As1 Cr1 Te1 (space group Pca21, orthorhombic) was studied in PET-OMat-S (machine-learned potential) (remark: without LO-TO splitting), where its highest-frequency Γ mode without LO–TO splitting equals 242 cm^-1.

Within GGA-PBEsol, Be1 P2 Rb4 (space group R-3m, rhombohedral) is found to have a formation energy from the elements of -0.34 eV/atom.

Ag1 In1(10-10) (space group P6/mmm, hexagonal) (film thickness 8.2 Å) was studied in PET-OMat-S (machine-learned potential), where its surface formation energy equals 0.42 J m-2.

Within r2SCAN+rVV10, neutral antisite Rb on the Ag sublattice in Ag1 Cl6 Cr1 Rb2 (space group Fm-3m, cubic) (40-atom host supercell, chemical potentials taken from the elemental phases) is found to have a defect formation energy of -2.15 eV.

Hf1 Ni1 Si2 (space group P21/m, monoclinic) was studied in r²SCAN, where its mean atomic volume equals 14.2 Å3/atom.

Within r²SCAN, the (10-10) surface of Ta2RuN3 (space group P-62m) (17.7 Å film) is found to have a computed energy gap of 0.00 eV.

As measured, bulk Al1 Au2 (phase not stated) has a band gap of 0 eV (metallic, no gap). Al1 Au2(110) (space group Fm-3m, cubic) (film thickness 17.0 Å) was studied in HSE, where its computed energy gap equals 0.00 eV.

A (100) slab of F3 Ge1 K1 (~14 Å thick, indexed on the ordered crystal's axes, outermost K replaced by Na) was studied in GGA-PBEsol, where its IP equals 5.98 eV.

Within PET-OMat-S (machine-learned potential), ordered Zr2.5Ti1.5AuAg (space group Imm2, orthorhombic) is found to have a transverse elastic wave velocity in the polycrystal of 2.154 km s⁻¹ and an elastic-constant Debye temperature TD of 265.5 K.

Within HSE, Po1 Ti1(10-10) (space group P63/mmc, hexagonal) (film thickness 9.7 Å) is found to have a computed energy gap of 0.00 eV.

Within GGA-PBEsol, Cu1 Sb2 U1(101) (space group P4/nmm, tetragonal) (film thickness 3.9 Å) is found to have a surface formation energy of 1.12 J m-2.

Within GGA-PBEsol, substitutional Ge on the Sn site in Hf4 Ni1 Sn1 (space group P4/mcc, tetragonal) (site fraction 1/4) is found to have an average DOS within approximately ±0.4 eV of the Fermi level of 1.023 states/eV per atom.

Within r2SCAN+rVV10, the (11-20) surface of Ni2AuSn4 (space group R-3m) (6.3 Å film) is found to have a work function of 4.52 eV.

Within r2SCAN+D3(BJ)-ATM, CsK2Li3Se3O12 (space group Imm2) is found to have a mean atomic volume of 18.3 Å3/atom.

Within HSE, neutral antisite Al on the Sb sublattice (next to 1 Al and 3 Ga) in ordered Ga0.625Al0.375As0.75Sb0.25 (space group Pm, monoclinic) (32-atom host supercell, chemical potentials taken from the elemental phases) (remark: doubtful: it includes the strain energy of another functional's geometry) is found to have a defect formation energy of 2.27 eV.

Within PET-MAD-S 1.6 (machine-learned potential), ordered Mg0.4Cd0.6S0.2Te0.8 (space group Imm2, orthorhombic) is found to have a mean atomic volume of 32.2 Å3/atom.

Within GGA-PBEsol, La4 Se3 Sn1(100) (space group I4/mmm, tetragonal) (film thickness 12.3 Å) is found to have a surface formation energy of 0.57 J m-2.

Substitutional Sc on the Mo site in ordered W0.5Mo0.5STe (space group P21/m, monoclinic) (site fraction 1/4) was studied in r2SCAN+D3(BJ), where its average DOS within approximately ±0.4 eV of the Fermi level equals 0.337 states/eV per atom.

A 2D slab of Pt1 S5 Se1 Sn2 (space group Cm, monoclinic) (2-layer-thick film) was studied in HISS (remark: doubtful), where its IP equals 6.94 eV.

Within HSE, a neutral Ag vacancy in Ag2 Ca1 Cu9 (space group C2/m, monoclinic) (36-atom host supercell, chemical potentials taken from the elemental phases) (remark: doubtful: it includes the strain energy of another functional's geometry) is found to have a defect formation energy of 1.33 eV.

Within GGA-PBEsol, Re substituting for Ru in RuGa2 (space group Fddd) (1 in 16) is found to have a computed HOMO-LUMO energy gap ΔEHL of 0.000 eV.

Within optPBE-vdW, Ag1 Bi2 F1 O3(010) (space group P21/m, monoclinic) (film thickness 8.9 Å) is found to have an IP of 5.29 eV.

Within HSE, substitutional Cu on the Ni site in Heusler LiNi2Ge (site fraction 1/16) is found to have an average DOS within approximately ±0.4 eV of the Fermi level of 0.413 states/eV per atom.

Within GGA-PBEsol, substitutional Bi on the Te site in a sheet of Mo1 Se1 Te1 (site fraction 1/12) is found to have a work function of 4.76 eV.